## P substituting for Al at the coincidence interface of NiAl(110) with Ta-terminated WC-type TaN(0001), one solute atom per 1.51 nm², matched at 13:20 surface cells, rotated by 16.1°, TaN strained by 1.5% and -0.6%
r2SCAN results
remark: not checked against measurements; an idealized interface, with no sites tried inside the TaN; the host has moments that may be an artifact; the conductor would break within itself first
free-surface segregation energy E_seg^FS (solute on the TaN fracture surface, referenced to a substitutional site in bulk NiAl, negative if bound): -1.25 eV

## fluorine substituting for oxygen in amorphous indium gallium zinc oxide (In:Ga:Zn = 1:2:1), EF at the CB minimum, chemical potentials set to half the F2 and O2 energies, oxygen site previously 1.85 Å from Ga, 1.94 Å from Zn and 2.27 Å from In
DD-PBE0 results
remark: a learned potential made the glass; not checked against measurements; one site in one model
ΔEf (charge +1): -0.53 eV
ΔEf (charge -1): -0.06 eV

## an isolated pair of neutral Tc and Pd atoms, lowest electronic state found, head-on collision, by centre-of-mass energy
scalar-relativistic Hartree-Fock results
remark: not checked against measurements
distance of closest approach r0 at E = 1000 eV: 0.692 angstrom
distance of closest approach r0 at E = 3000 eV: 0.4914 angstrom

## elementary step *Hf(NH)I → *Hf(HI)N on the Hf/N-terminated (100) surface of HfN
rev-vdW-DF2 results
remark: the program warned about an electronic state
dTS(N-H), breaking bond: 3.03 angstrom
dTS(I-H), forming bond: 1.65 angstrom
absolute value of the transition-state imaginary frequency, frozen slab: 239 cm-1
net adsorbate charge at the transition state from Bader analysis: -0.40 e
ZPE correction to Ea,fwd: -0.14 eV

## an O vacancy near the interface of amorphous Al2O3 on amorphous In3GaZn2O8, 1.4 Å into the amorphous Al2O3 from interface 2, total charge +2, reaction: H in the O vacancy + H on a nearby anion → the vacancy + H2
r²SCAN + transition-state theory with a kT/h prefactor results
remark: one path at one site in one model; the products have a lower arrangement; not checked against measurements
decadic logarithm of the ZPVE-corrected rate constant of the reverse reaction in s⁻¹ at 125 °C: 7.1
decadic logarithm of the ZPVE-corrected rate constant of the reverse reaction in s⁻¹ at 400 °C: 9.7

## surface step Ir(CH2CHCH)(ads) → Ir(ads) + CH2CHCH(ads) on IrAl(110) with mixed Al/Ir termination
RPBE//rev-vdW-DF2 results
remark: this method puts whole depositions too far uphill
ΔEr (each adsorbed species calculated separately): 1.03 eV

## the reaction SiClF3* → SiClF2* + F* on Si-terminated MnP-type RhSi(011) (axes b < a < c)
RPBE//rev-vdW-DF2 results
remark: not checked against measurements
ΔEr (each adsorbed species calculated separately): -0.80 eV

## otherwise Cl-terminated Si(001)-(2×1), reaction SiH2Cl2(g) → SiHCl2* + H* (dissociative adsorption) at the two atoms of one dimer (bare Si and bare Si), 2.36 nm² simulation cell
r²SCAN+rVV10 results
remark: not checked against measurements
adsorption energy prior to reaction, negative for binding: -0.65 eV
reaction energy from separated reactants to product: -2.33 eV

## bare Cu(111), reaction BuSH → SH* + C4H9* (BuSH = butanethiol), 0.88 nm² cell, gas at 10 Pa
transition-state theory on rev-vdW-DF2//r²SCAN+rVV10 results
remark: this method missed its lab check on sticking probabilities; the product can fall back, so it assumes a further step that takes 1 s; with estimated vibrations
log10 of the net rate per site in s⁻¹ at 150 °C, ignoring competing reactions: -4.6
log10 of the net rate per site in s⁻¹ at 250 °C, ignoring competing reactions: -6.4
log10 of the net rate per site in s⁻¹ at 350 °C, ignoring competing reactions: -7.5
log10 of the net rate per site in s⁻¹ at 450 °C, ignoring competing reactions: -8.3

## alpha-Al2O3 in R-3c, C on O's site next to N on O's site, charge +2, spin 1/2, about C1 symmetry, nucleus: O with 4 Al at 1.84 to 1.96 Å, 2.64 Å from the atom with the most spin
r²SCAN on HSE06 geometries results
nuclear quadrupole coupling constant of ¹⁷O: 2.12 MHz
net spin within the atom's Voronoi cell: 0.026 electrons

## dissociation step Mo(CO)3(ad) → Mo(CO)2(ad) + CO(ad) on β-Mo2N(001) with mixed Mo/N termination
rev-vdW-DF2 results
remark: this method puts whole depositions too far uphill; the surface itself rearranges
ΔEr (each adsorbed species calculated separately): -0.69 eV

## RuSi in Pm-3m, free-standing 0.82 nm thick (110) film, 4 atomic layers, 300 K, current along [1-10]
RPBE on rescaled r²SCAN geometries results
remark: not checked against measurements
ballistic conductance per unit width for a Fermi level shift of -0.2 eV: 6.75 G₀/nm
ballistic conductance per unit width for a Fermi level shift of -0.1 eV: 6.80 G₀/nm
ballistic conductance per unit width for a Fermi level shift of +0.1 eV: 6.20 G₀/nm
ballistic conductance per unit width for a Fermi level shift of +0.2 eV: 5.81 G₀/nm